Cu2B2Se3S (C2) by a fit to the RPA's screening (on r2SCAN's bands) => inverse screening length 1.34 Å⁻¹